Calculated properties

[transition-state theory on r2SCAN+rVV10] amorphous SiO2 with 4.1 OH per nm², MoO2Cl2 adsorbed on a full inhibitor layer of butanoic acid (bound by nPrCOOH + OH* → C4H7O2* + H2O; 3.4 per nm²), less one molecule per cell,, 1.45 nm² cell, gas at 10 Pa (remark: not checked against measurements; one patch of a glass that a learned potential made; the slab has a lower form; with estimated vibrations): log10(equilibrium coverage) of the molecularly adsorbed species at 400 °C, as a fraction of sites and with reactions neglected = -8.2
[transition-state theory on optB88-vdW//r2SCAN+rVV10] bare W(110) surface, (cyclopentadienyl)tris(dimethylamido)hafnium adsorbed on a full inhibitor layer of trichloro(propyl)silane (bound by Si(nPr)Cl3 → SiC3H7* + 3 Cl*; 1.3 per nm²), 1.48 nm² supercell, gas pressure 10 Pa (remark: not checked against measurements; the inhibitors move aside, over an unknown barrier; with estimated vibrations): log10(equilibrium coverage) of the molecularly adsorbed species at 250 °C, as a fraction of sites and with reactions neglected = -8.2
[transition-state theory on optB88-vdW//r2SCAN+rVV10] amorphous Si₃N₄ with surface densities of 4.3 NH₂ and 4.3 NH per nm², RuO4 adsorbed on a full inhibitor layer of trichloro(propyl)silane (bound by Si(nPr)Cl3 + H* → SiC3H7Cl2* + HCl; 2.6 per nm²), less one molecule per cell,, 1.16 nm² supercell, gas pressure 10 Pa (remark: not checked against measurements; one patch of a glass that a learned potential made; the slab has a lower form; with estimated vibrations): log10(equilibrium coverage) of the molecularly adsorbed species at 250 °C, as a fraction of sites and with reactions neglected = -6.3
[transition-state theory on r2SCAN+rVV10] bare Cu(111) surface, pentakis(dimethylamido)tantalum adsorbed on a full inhibitor layer of acetic acid (bound by AcOH → C2H3O2* + ½ H2; 6.7 per nm²), less one molecule per cell,, 1.48 nm² supercell, gas pressure 10 Pa (remark: not checked against measurements; with estimated vibrations): log10(equilibrium coverage) of the molecularly adsorbed species at 250 °C, as a fraction of sites and with reactions neglected = -8.4